* a free-standing (010) film of 6 cation layers cut from monoclinic (P21/c) Hf0.5Zr0.5O2, Hf and Zr in alternate planes, with 1 H2O taken up on each face per 27 Å² cell: r2SCAN+rVV10 (remark: not checked against measurements) surface stress along the cell's 5.11 Å edge (positive if tensile) 0.26 N/m, surface stress perpendicular to the cell's 5.11 Å edge (positive if tensile) 1.43 N/m, magnitude of the shear surface stress along the cell's 5.11 Å edge 1.38 N/m